Computed values

formula  case  theory  remark  initial-state O 1s core-level shift (CLS) from the mean O binding energy in the defect-free film [eV]  initial-state ΔBE(O 1s) vs. the same atom without the defect [eV]
amorphous InGaZnO4 (cooled at 3 K/ps)  O atom (bonded to 2 Ga and 1 Zn; 2.65 Å from the defect) at an O vacancy (charge 0; the missing O was bonded to 2 In and 1 Ga; nearest metals Ga at 1.5 Å, In at 1.8 Å, In at 2.4 Å, Zn at 3.2 Å and Zn at 3.2 Å)  r2SCAN  not checked against measurements; a learned potential made the glass; with the core hole its sign may differ  0.12  0.00